First-principles data

Calculations on substitutional arsenic on the selenium site in monoclinic Cu$_{2}$InSeS$_{2}$ (space group Cc) (1 out of 6) with BEEF-vdW yield a density of states within about 0.4 eV of the Fermi level of 0.474 states/eV per atom. Calculations on substitutional cadmium on the copper site (site 2 of 5) in trigonal Co$_{3}$Ag$_{4}$Cu$_{5}$ (space group P3m1) (20% Cd substitution) with TM yield a density of states within about 0.4 eV of the Fermi level of 0.534 states/eV per atom, a spin polarisation near the Fermi level of -45.55 % and a largest spin moment on one atom of 1.783 μB. With MS-PBEl, we obtain for substitutional hafnium on the zirconium site (next to 5 Rh and 3 Ru) in trigonal Zr$_{3}$RuRh$_{2}$ (space group P-3m1) (1 out of 18) a density of states within about 0.4 eV of the Fermi level of 0.869 states/eV per atom. Calculations on substitutional gallium on the germanium site (4-fold site) in orthorhombic La$_{2}$Ir$_{4}$Ge$_{3}$Si (space group C222) (1 out of 9) with DFT (PBEsol) yield a density of states within about 0.4 eV of the Fermi level of 0.546 states/eV per atom. Calculations on Cd substituting for Al in Ti3Mo3PtAl (space group R3) (1 in 4) with HISS yield a density of states within about 0.4 eV of the Fermi level of 0.551 states/eV per atom. Calculations on a neutral S vacancy in Nb4B2SnS (space group P-6m2) (32-atom cell) with r2SCAN meta-GGA yield a density of states within about 0.4 eV of the Fermi level of 0.438 states/eV per atom. With r2SCAN meta-GGA, we obtain for a neutral Pd-on-Au antisite in Pd9Ni2Au (space group P4/mmm) (48-atom cell) a density of states within about 0.4 eV of the Fermi level of 1.158 states/eV per atom, a spin polarisation near the Fermi level of -50.10 %, a net spin moment of the cell of 20.61 μB and a largest spin moment on one atom of 1.112 μB. Calculations on substitutional palladium on the aluminum site in L21 NbRu$_{2}$Al (1 out of 8) with r2SCAN+rVV10 yield a density of states within about 0.4 eV of the Fermi level of 0.384 states/eV per atom. Calculations on substitutional gallium on the zinc site in tetragonal Sc$_{3}$ZnAl$_{2}$ (space group P4/mmm) (1 out of 4) with AM05 yield a density of states within about 0.4 eV of the Fermi level of 0.564 states/eV per atom. With DFT (PBEsol), we obtain for a neutral missing carbon atom (site 2 of 3) in rhombohedral Zr$_{2}$Ti$_{3}$C$_{5}$ (space group R-3m) (simulation box of 40 atoms) a density of states within about 0.4 eV of the Fermi level of 0.210 states/eV per atom. Calculations on rhombohedral Pd$_{2}$Se$_{3}$ (space group R-3c) with r2SCAN+rVV10 yield a density of states within about 0.4 eV of the Fermi level of 0.493 states/eV per atom. With optB86b-vdW, we obtain for trigonal YPt$_{2}$Al$_{3}$ (space group P-3m1) (remark: doubtful) a density of states within about 0.4 eV of the Fermi level of 0.388 states/eV per atom. Calculations on a neutral missing molybdenum atom in alpha-MoB$_{2}$ (simulation box of 24 atoms) with AM05 (remark: doubtful: the average over energy may be far from the value at the Fermi level itself, and can even change the other way) yield a density of states within about 0.4 eV of the Fermi level of 0.457 states/eV per atom. Calculations on TaWGeSi3 (space group P4mm) with HSE06 hybrid DFT yield a density of states within about 0.4 eV of the Fermi level of 0.188 states/eV per atom. With DFT (PBEsol), we obtain for a neutral missing gallium atom in tetragonal SrCa$_{2}$Ga$_{2}$ (space group P4/mbm) (simulation box of 30 atoms) a density of states within about 0.4 eV of the Fermi level of 0.828 states/eV per atom. Calculations on a neutral Hf-on-Ti antisite in HfTiCr4 (space group F-43m) (24-atom cell) with SCAN yield a density of states within about 0.4 eV of the Fermi level of 0.674 states/eV per atom. With OFR2, we obtain for a neutral vanadium antisite on the molybdenum site (site 1 of 3) in monoclinic VMo$_{3}$Ge$_{5}$Si$_{3}$ (space group Pm) (simulation box of 24 atoms) a density of states within about 0.4 eV of the Fermi level of 0.364 states/eV per atom. With r2SCAN meta-GGA, we obtain for PtPd3Bi8 (space group R-3) a density of states within about 0.4 eV of the Fermi level of 0.420 states/eV per atom. Calculations on a neutral missing platinum atom (site 4 of 4) in tetragonal ScPt$_{9}$Sn$_{2}$ (space group P4/mmm) (simulation box of 24 atoms) with DFT (PBEsol) yield a density of states within about 0.4 eV of the Fermi level of 0.445 states/eV per atom. With BEEF-vdW, we obtain for GaB3N2P2 (space group Cm) a density of states within about 0.4 eV of the Fermi level of 0.109 states/eV per atom. Calculations on a neutral missing uranium atom in orthorhombic UWB$_{4}$ (space group Cmmm) (simulation box of 24 atoms) with HISS yield a density of states within about 0.4 eV of the Fermi level of 0.148 states/eV per atom, a spin polarisation near the Fermi level of 32.59 % and a largest spin moment on one atom of 1.764 μB. Calculations on monoclinic TiPtAg (space group P2/m) with DFT (PBEsol) yield a density of states within about 0.4 eV of the Fermi level of 1.087 states/eV per atom, a spin polarisation near the Fermi level of 12.77 % and a largest spin moment on one atom of 0.455 μB. Calculations on substitutional vanadium on the tungsten site in rhombohedral Ta$_{2}$W$_{2}$Mo (space group R-3m) (1 out of 14) with HSE06 hybrid DFT yield a density of states within about 0.4 eV of the Fermi level of 0.535 states/eV per atom. With HSE06 hybrid DFT, we obtain for substitutional aluminum on the germanium site in orthorhombic Sr$_{2}$Rh$_{5}$Ge$_{4}$ (space group Fmmm) (1 out of 12) a density of states within about 0.4 eV of the Fermi level of 0.285 states/eV per atom.